Calculated properties

Formula & Symmetry & System & Method & Minimum Al–N distance at maximum stress among atoms that are neighbors in the unstrained crystal [Å] & Largest separation of initially neighbouring aluminum and nitrogen atoms at the highest stress reached [Å] \\
\hline
AlN & P63mc & wurtzite structure, under a constant hydrostatic pressure of 8 GPa, in tension along [2-1-10], other stresses relaxed, stress and strain counted from the hydrostatic state & r2SCAN & 1.88 & 1.93 \\